DFT results

Calculations on RbGd2AgS4 (space group Cmcm) with r2SCAN+rVV10 yield a net spin moment of 0.00 μ_B/atom.
Calculations on VCrSb4 (space group P4/nbm) with DFT (r2SCAN) yield a net spin moment of 0.46 μ_B/atom.